## cubic Y2O3 (Ia-3), Ge_Y-V_O associate, charge -3, on the Y site with 6 O at 2.25 to 2.33 Å, atom: Y with 5 O at 2.26 to 2.33 Å and 1 Ge at 2.81 Å, 2.4 Å from the defect
r²SCAN ΔSCF results
remark: such values missed their lab check, which had only other elements
core-level Y 3d binding-energy shift (relative to the same site in the perfect crystal): -1.46 eV
core-level Y 3d binding-energy shift (relative to the mean over Y's sites in the perfect crystal): -1.38 eV
initial-state part of the Y 3d shift (relative to the same site in the perfect crystal): -0.78 eV
final-state (screening) part of the Y 3d shift (relative to the same site in the perfect crystal): -0.68 eV